PBE0-D3(BJ) on r2SCAN+rVV10 geometries run on silicon-rich amorphous SiN:H containing 13 at.% hydrogen (modeled as Si₅₂N₅₆H₁₆), one Ar atom, at one cell's bottleneck, in a ring of 6 Si and 4 N atoms, centred 1.06 Å from the nearest atom of the undisturbed glass, closest contact Ar to H 2.13 Å (remark: not checked against measurements; the glass is a bond-switching model) finished: energy barrier for permeation from the gas phase to the highest saddle point on the most favourable path through the glass = 5.18 eV, E_a for diffusion (highest transition state on the easiest route through the glass vs. the most stable site) = 4.92 eV
r2SCAN+rVV10 run on methyl-terminated OSG (SiCOH) with Me/Si ≈ 0.67 (Si₂₇C₁₈O₄₅H₅₄ cell), one H2O molecule, at one cell's bottleneck, in a ring of 12 Si and 12 O atoms, centred 2.22 Å from the nearest atom of the undisturbed glass, closest contact H to H 1.95 Å (remark: not checked against measurements; the glass is a bond-switching model; a lower path may be missing) finished: energy barrier for permeation from the gas phase to the highest saddle point on the most favourable path through the glass = 0.03 eV, E_a for diffusion (highest transition state on the easiest route through the glass vs. the most stable site) = 0.53 eV, ΔE_ZPE for the barrier to permeation = 0.08 eV
rev-vdW-DF2 on r2SCAN+rVV10 geometries run on non-crystalline GeSe₂, one triplet O2 molecule, at one supercell's bottleneck, with a closest O–Se contact of 2.76 Å and its centre 2.12 Å from the nearest atom of the empty host (remark: not checked against measurements; a learned potential made the glass; the search can miss sites where the gas takes an electron or reacts; the top is approximate, as no saddle converged) finished: energy barrier for permeation from the gas phase to the highest saddle point on the most favourable path through the glass = 0.46 eV, E_a for diffusion (highest transition state on the easiest route through the glass vs. the most stable site) = 0.69 eV
rev-vdW-DF2 on r2SCAN+rVV10 geometries run on borosilicate glass with four B to 15 Si (modelled as Si30B8O72), one HF molecule, at one cell's bottleneck, in a ring of 8 Si and 8 O atoms, centred 2.22 Å from the nearest atom of the undisturbed glass, closest contact H to O 1.70 Å (remark: not checked against measurements; the glass is a bond-switching model) finished: energy barrier for permeation from the gas phase to the highest saddle point on the most favourable path through the glass = 0.14 eV, E_a for diffusion (highest transition state on the easiest route through the glass vs. the most stable site) = 0.65 eV
r2SCAN+rVV10 run on non-crystalline Al₃O₃N, one Kr atom, at one cell's bottleneck, in a ring of 6 Al, 3 N and 3 O atoms, centred 1.59 Å from the nearest atom of the undisturbed glass, closest contact Kr to Al 2.43 Å (remark: not checked against measurements; a learned potential made the glass; bonds of the glass change; one of the path's saddles is unconfirmed, so the barrier may be too low; a lower path may be missing) finished: energy barrier for permeation from the gas phase to the highest saddle point on the most favourable path through the glass = 6.71 eV, E_a for diffusion (highest transition state on the easiest route through the glass vs. the most stable site) = 5.12 eV, ΔE_ZPE for the barrier to permeation = 0.03 eV
PBE0-D3(BJ) on r2SCAN+rVV10 geometries run on amorphous SiO_x network with stoichiometry x = 1.75 (represented by Si₄₀O₇₀), one N2 molecule, at one cell's bottleneck, in a ring of 8 Si and 8 O atoms, centred 2.34 Å from the nearest atom of the undisturbed glass, closest contact N to O 2.64 Å (remark: not checked against measurements; the glass is a bond-switching model) finished: energy barrier for permeation from the gas phase to the highest saddle point on the most favourable path through the glass = 0.34 eV, E_a for diffusion (highest transition state on the easiest route through the glass vs. the most stable site) = 0.66 eV
PBE0-D3(BJ) on r2SCAN+rVV10 geometries run on non-crystalline Ta₂O₅, one triplet O2 molecule, at one cell's bottleneck, in a ring of 6 Ta and 6 O atoms, centred 1.22 Å from the nearest atom of the undisturbed glass, closest contact O to O 2.34 Å (remark: not checked against measurements; a learned potential made the glass; bonds of the glass change; the search can miss sites where the gas takes an electron or reacts) finished: energy barrier for permeation from the gas phase to the highest saddle point on the most favourable path through the glass = 2.89 eV, E_a for diffusion (highest transition state on the easiest route through the glass vs. the most stable site) = 3.15 eV
rev-vdW-DF2 on r2SCAN+rVV10 geometries run on amorphous InGaZnO4, one Kr atom, at one cell's bottleneck, in a ring of 3 Ga, 2 In, 1 Zn and 6 O atoms, centred 0.95 Å from the nearest atom of the undisturbed glass, closest contact Kr to Zn 2.45 Å (remark: not checked against measurements; a learned potential made the glass; bonds of the glass change; one of the path's saddles is unconfirmed, so the barrier may be too low; a lower path may be missing) finished: energy barrier for permeation from the gas phase to the highest saddle point on the most favourable path through the glass = 4.53 eV
r2SCAN+rVV10 run on non-crystalline GeS₂, one Cl2 molecule (remark: not checked against measurements; a learned potential made the glass; for the intact gas, which may also react with the glass; in some cells the gas reacts beyond the saddle, or the barrier is only a lower bound for its path, or one of the path's saddles is unconfirmed, so the barrier may be too low) finished: median of E_TS − E_gas for permeation over 5 cells (TS: highest point of the easiest path through the glass, gas: free-gas reference state) = 0.59 eV, ZPE-corrected E_a for permeation (energy maximum on the lowest-barrier route through the amorphous solid, relative to the free gaseous permeant, median of 5 cells) = 0.62 eV, median percolation barrier for diffusion through 5 glass cells, each measured from its deepest site = 1.33 eV, diffusion activation barrier E_D with zero-point vibrational energy (deepest well to the highest point on the easiest path through the amorphous matrix, median for 5 cells) = 1.33 eV
r2SCAN on r2SCAN+rVV10 geometries run on hydrogenated amorphous SiC with 42 atomic percent hydrogen (simulated as Si₄₀C₄₄H₆₀), one Xe atom, at one cell's bottleneck, in a ring of 9 Si and 9 C atoms, centred 1.31 Å from the nearest atom of the undisturbed glass, closest contact Xe to H 2.27 Å (remark: not checked against measurements; the glass is a bond-switching model) finished: energy barrier for permeation from the gas phase to the highest saddle point on the most favourable path through the glass = 4.07 eV, E_a for diffusion (highest transition state on the easiest route through the glass vs. the most stable site) = 4.07 eV
r2SCAN+rVV10 run on non-crystalline As₂Se₃, one CH4 molecule, at one cell's bottleneck, in a ring of 6 As and 5 Se atoms, centred 2.08 Å from the nearest atom of the undisturbed glass, closest contact H to As 2.60 Å (remark: not checked against measurements; a learned potential made the glass; one of the path's saddles is unconfirmed, so the barrier may be too low; a lower path may be missing) finished: energy barrier for permeation from the gas phase to the highest saddle point on the most favourable path through the glass = 1.24 eV, E_a for diffusion (highest transition state on the easiest route through the glass vs. the most stable site) = 1.25 eV, ΔE_ZPE for the barrier to permeation = 0.09 eV
rev-vdW-DF2 on r2SCAN+rVV10 geometries run on non-crystalline Zr₂Al₂O₇, one N2 molecule, at one cell's bottleneck, in a ring of 3 Al, 2 Zr and 5 O atoms, centred 1.27 Å from the nearest atom of the undisturbed glass, closest contact N to O 2.07 Å (remark: not checked against measurements; a learned potential made the glass; bonds of the glass change; for the intact gas, which may also react with the glass; the gas is partly an ion, which semilocal DFT favours; one of the path's saddles is unconfirmed, so the barrier may be too low; a lower path may be missing) finished: energy barrier for permeation from the gas phase to the highest saddle point on the most favourable path through the glass = 5.00 eV, E_a for diffusion (highest transition state on the easiest route through the glass vs. the most stable site) = 2.35 eV